La2CuZn3 (Fmmm, orthorhombic) was studied in r2SCAN, where its interband ε_2 at 3 eV equals 6.7 and its interband ε_2 at 5 eV equals 7.1.
Ca2Rh4Sb3As (P-4m2) was studied in r2SCAN, where its interband ε_2 at 3 eV equals 7.9 and its interband ε_2 at 5 eV equals 7.0.
BaNi2Ga9 (P6/mmm, hexagonal) was studied in r2SCAN, where its CIELAB lightness equals 86, its redness (a*) equals -1, its color parameter b* equals 1 and its CIELAB chroma C* equals 1.
Within r2SCAN, KAtF2 (R-3m, rhombohedral) is found to have a principal EFG component V_zz at the K site of 3.06 ×10²¹ V/m², an electric field gradient asymmetry η at the potassium nucleus of 0.00, a magnitude of e²qQ/h at the K site of 4.45 MHz, a frequency of the uppermost K NQR line of 2.23 MHz, a principal EFG component V_zz at the At site of 469 ×10²¹ V/m² and an electric field gradient asymmetry η at the astatine nucleus of 0.00.
NaGdTiO4 (Pbcm, orthorhombic) was studied in r2SCAN, where its bulk modulus B_0 equals 118 GPa.
Ca5Pt2Ga (I4/mcm, tetragonal) was studied in r2SCAN, where its DOS at E_F with SOC equals 0.26 per eV per atom.
C26H20N2 (C2, monoclinic) was studied in r2SCAN+rVV10, where its 2p orbital population per C atom (occupied states) equals 2.8, its normalized first moment of the occupied C 2p projected density of states about the VBM equals -5.02 eV, its 1s orbital population per H atom (occupied states) equals 0.7, its normalized first moment of the occupied H 1s projected density of states about the VBM equals -5.76 eV, its 2p orbital population per N atom (occupied states) equals 3.5 and its normalized first moment of the occupied N 2p projected density of states about the VBM equals -3.88 eV.
K2CdUTe4 (P2/m, monoclinic) was studied in r2SCAN+rVV10, where its volume per atom equals 34.9 Å³ per atom.